Calculated properties

With r2SCAN+rVV10, we obtain for an unsupported 8-cation-layer (110) slab cleaved from ferroelectric o-HfO2 (Pca21) (polar axis [001], H2O-covered surfaces (2 H2O/36 Å² each)) (remark: not checked against measurements) an ECN of cation layer 1 from each surface, averaged over the two sides of 6.1, an ECN of cation layer 2 from each surface, averaged over the two sides of 6.6, an ECN of cation layer 3 from each surface, averaged over the two sides of 6.8 and an ECN of cation layer 4 from each surface, averaged over the two sides of 6.8.